Computed values

We ran transition-state theory on HSE06-D3(BJ)//r²SCAN+rVV10 with a CCSD(T) cluster correction on the reaction O-VCl3* + H2O + H2O → O-VCl2(OH)* + HCl + H2O (co-reactant's ligand exchange; following O-H* + VCl4 → O-VCl3* + HCl; the grafted V is bonded to one O and one OH of the surface) on α-cristobalite SiO₂(101) surface with a single-silanol density of 4.9 nm⁻² (periodic surface cell, 1.63 nm²) (remark: r2SCAN+rVV10 missed its lab check on barriers; the products lie above the transition state) and found that its log10 of the rate coefficient in s⁻¹ for crossing the barrier out of the adsorbed state at 100 °C is 0.1, its log10 of the rate coefficient in s⁻¹ for crossing the barrier out of the adsorbed state at 200 °C is 2.6, its log10 of the rate coefficient in s⁻¹ for crossing the barrier out of the adsorbed state at 300 °C is 4.3 and its log10 of the rate coefficient in s⁻¹ for crossing the barrier out of the adsorbed state at 400 °C is 5.4.